Calculated properties

We ran r²SCAN+rVV10 on Hf(NEtMe)4 adsorbed on amorphous SiO2 with 4.1 Si-CH3 per nm² (0.69 intact molecules per nm²) (remark: one small patch, and a learned potential made the glass) and found that its substrate deformation energy E_def,sub is 0.02 eV, its adsorbate contribution to the deformation energy is 0.13 eV, its interaction term of the adsorption energy, with adsorbate and surface in their deformed geometries is -1.01 eV and its E_ads,nl (nonlocal dispersion part of the adsorption energy) is -0.77 eV. When the arsenic dangling-bond site (2 Ga + 1 In back bonds) with extra F near the interface that Al₂O₃ forms with the (110) surface of In₀.₅Ga₀.₅As (depth 0.6 Å in In₀.₅Ga₀.₅As from interface 1, upper In₀.₅Ga₀.₅As(110)/Al₂O₃ interface) is calculated with HSE06 (remark: one site in one model; a lower structure may be missing; the passivant doesn't stay bonded at the defect; the defect moves or rebonds away from this site; this method missed its lab check), the energy of the 0/-2 transition level relative to the valence-band edge of In₀.₅Ga₀.₅As is 0.05 eV. We ran r²SCAN on La₃HfSb₅ (P6₃/mcm, hexagonal) (crystal structure from r2SCAN) (remark: without dispersion, so weakly bound layers or chains may lie too far apart) and found that its average Fermi velocity is 7.45 ×10⁵ m/s. We ran r²SCAN on the B_Si-S_Si associate in Si (charge +1, C3v symmetry, atom: the defect's B, with 3 Si as neighbours) and found that its on-site force constant along the stiffest axis (all other atoms fixed) is 15.8 eV/Å², its self-force constant along the middle principal axis with the rest of the lattice frozen is 15.7 eV/Å² and its on-site force constant along the softest direction (all other atoms fixed) is 4.45 eV/Å².